Simulation summary

[r2SCAN+rVV10] TaCo2B4 in Immm: density of states within about 0.2 eV of the Fermi level = 0.257 states/eV per atom
[DFT (LDA)] ScPdIn2 in Cmcm, (001) surface, 7.3 Å slab: density of states within about 0.2 eV of the Fermi level = 0.699 states/eV per atom
[DFT-PBEsol] YbZnSn in P63mc, (10-10) surface, 8.0 Å slab (remark: doubtful): density of states within about 0.2 eV of the Fermi level = 2.120 states/eV per atom
[DFT-PBEsol] Y3Sb2S in P-3m1: density of states within about 0.2 eV of the Fermi level = 0.287 states/eV per atom